DFT results

crystal	space group	theory	remark	mass density [g/cm^3]
FePt2	I41/amd	r2SCAN	-	17.1
La2CuPtO6	P21/c	r2SCAN	elastically unstable	8.33